Computed values

La₁₁Cu₄Si₆ (C2/m, monoclinic) by r2SCAN -> formation energy from the elements -0.6 eV per atom
gadolinium hexaboride (Pm3̄m, cubic) by r2SCAN -> elastic constant C11 489 GPa, elastic constant C12 23.9 GPa, elastic constant C44 55.4 GPa [measured: C11 467 GPa (single crystal, 200 K, ultrasonic), C12 51 GPa (single crystal, 200 K, ultrasonic), C44 42 GPa (single crystal, 200 K, ultrasonic)]